Calculated properties

At the r²SCAN+rVV10 on rev-vdW-DF2 geometries level, an ordered monolayer of the thiol C8H18S (R-SH → RS* + ½ H2, R = octyl) on bare Cu(100) (4.51 molecules per nm², 2 per cell) (remark: not checked against measurements) shows a work function of the unfunctionalized surface of 4.65 eV.